[HSE06 (partly with r2SCAN force constants) + T-matrix and Boltzmann transport] alpha-alumina, interstitial N (N_i), defects of charge -3, no scattering by free electrons or holes, mean over crystal directions (remark: the same calculation in r2SCAN missed its lab check on dopants that give free carriers; the defect's scattering is probably a little low): number density of defects degrading the 300 K lattice thermal conductivity by 10% = 2.3e+19 cm^-3, number density of defects degrading the 300 K lattice thermal conductivity by 50% = 4.1e+20 cm^-3
[r2SCAN + T-matrix and Boltzmann transport] cubic carbon (Fd-3m, #227), interstitial Co (Co_i), defects of charge -1, ignoring scattering from mobile carriers (remark: this method missed its lab check on dopants that give free carriers): number density of defects degrading the 300 K lattice thermal conductivity by 10% = 9.4e+17 cm^-3, number density of defects degrading the 300 K lattice thermal conductivity by 50% = 1.2e+19 cm^-3
[r2SCAN + T-matrix and Boltzmann transport] zinc-blende AlAs (F-43m), Fe on Al's site, neutral, 5 unpaired electrons (remark: this method missed its lab check; leaves out scattering by the defect's spin or reorientation): number density of defects degrading the 300 K lattice thermal conductivity by 10% = 9e+18 cm^-3, number density of defects degrading the 300 K lattice thermal conductivity by 50% = 1.3e+20 cm^-3
[HSE06 (partly with r2SCAN force constants) + T-matrix and Boltzmann transport] 4H-silicon carbide (P63mc, #186), Be at the Si position (Be_Si), 4H structure, h site of the Si sublattice, defect charge -2, scattering by free carriers omitted, mean over directions (remark: the same calculation in r2SCAN missed its lab check on dopants that give free carriers; the defect's scattering is probably a little low; the change in the bonds probably reaches beyond the atoms calculated): number density of defects degrading the 300 K lattice thermal conductivity by 10% = 3.3e+19 cm^-3, number density of defects degrading the 300 K lattice thermal conductivity by 50% = 5.5e+20 cm^-3